Computed values

rev-vdW-DF2 gives the Ti2Pt (100) surface [I4/mmm, #139] (6.3 Å thick film) (remark: doubtful: it includes the strain energy of another functional's geometry) a γ_surf of 2.40 J m⁻². DFT-HSE06 gives the (001) surface of La3FeC3 [Cmcm] (10.9 Å film) (remark: doubtful: it includes the strain energy of another functional's geometry) a γ_surf of 0.94 J m⁻². DFT-PBEsol predicts that the (101) surface of Hf4CuGa [P4/mcc] (6.1 Å film) has a γ_surf of 1.99 J m⁻². WC predicts that the γ-iron disilicide (110) surface (3.8 Å thick film) (remark: doubtful: it includes the strain energy of another functional's geometry) has a γ_surf of 1.66 J m⁻².